Computed values

halite-structure MgO with 2 Y at Mg sites plus 1 Mg vacancy, 16 formula units per cell, lowest-energy configuration found, zero stress, space group C2, pseudocubic axes a ≤ b ≤ c, single-domain response at 0 K and constant strain by DFT-LDA (remark: the same calculation in r2SCAN+rVV10 missed its lab check; r2SCAN+rVV10 misses the rise in permittivity seen in real (Be,Mg)O films) → min. principal dielectric constant (static) 11.5, intermediate principal component of the diagonalized static dielectric tensor 12.9, largest eigenvalue of the static dielectric tensor 14.3
amorphous In2O3 (a-In2O3), O atom (bonded to 4 In at 2.16 to 2.34 Å), quenched structure 7, no defects by r²SCAN (remark: such values missed their lab check; a learned potential made the glass) → nuclear quadrupole coupling constant C_Q of ¹⁷O 3.71 MHz, quadrupolar asymmetry parameter η_Q 0.28
hydroxylated (101) face of α-cristobalite SiO2 with 4.9 OH nm⁻² present as single silanols, band of the torsion of OH bonded to Si (mixed with the bend of OH bonded to Si; one mode per cell) at the reacting site after the step O-HfI3* + NH3 → O-HfI2(NH2)* + HI (earlier: HfI4 binds at O-H and loses I as HI), cell area 1.6 nm² by r²SCAN+rVV10 (remark: such values missed their lab check in r2SCAN+rVV10; the product may have lower forms) → harmonic wavenumber 862 cm⁻¹
aluminum antimonide, potassium at an interstitial site (K_{i}) by HSE → nearest-neighbour K–Al distance, charge state +1 2.86 Å
baddeleyite-type hafnium oxide, magnesium-titanium pair (MgHf–TiHf), most favourable atomic arrangement for each defect charge by HSE (remark: not checked against measurements) → charge-state -2 relaxation volume, Fermi level pinned to the valence band edge -2.9 Å^3, relaxation volume in charge state -2 with the Fermi level at the conduction band minimum -3.0 Å^3, linear strain dependence of the formation energy under in-plane biaxial tension on (001), defect charge -2, Fermi level pinned at the valence band edge 43 meV/%, rate of change of formation energy with axial tensile strain, stress applied along [100] only, charge -2, electron chemical potential at the valence band maximum -56 meV/%
a free-standing (-111) film of 6 cation layers cut from monoclinic (P21/c) Hf0.5Zr0.5O2, Hf and Zr in alternate planes, bare, doped with 2 In for Hf and 1 O vacancy per 44 Å² cell, dopants in the outermost cation layer by r²SCAN on r²SCAN+rVV10 geometries (remark: the same calculation in r2SCAN+rVV10 missed its lab check) → segregation energy of indium relative to the middle of the film, negative if favourable -0.889 eV per In
tetragonal (P42/nmc) ZrO2 with Nd on 6.25% of the cation sites and compensating vacancies on 1.56% of the O sites, clamped to the polar phase's (111) plane at +2% biaxial strain, in its own lowest orientation, one quasi-random Zr30Nd2O63 cell by r²SCAN (remark: the same calculation in r2SCAN+rVV10 missed its lab check; the tetragonal cell is distorted, and is tetragonal only on average; linear only in small fields) → tr(ε^S)/3 (static, relative) 40.8, out-of-plane static dielectric constant (constant strain, fourfold axis ~55° from the surface normal) 29.2, smallest principal static relative permittivity, strain-clamped 21.0, intermediate principal static dielectric constant at constant strain 34.3, largest principal static dielectric constant at fixed strain 67.2
monoclinic ZrO2 (P21/c), Ta on Zr's site next to a vacancy of O, in its lowest form at each charge by DD-r²SCAN (remark: not checked against measurements) → charge-state transition level (0/−1) referenced to the VBM 5.38 eV, d(E_T − E_V)/dp, 0/-1 level 5 meV/GPa, shift per unit pressure of the (0/-1) trap depth measured from the conduction band edge, E_C − E_T -3 meV/GPa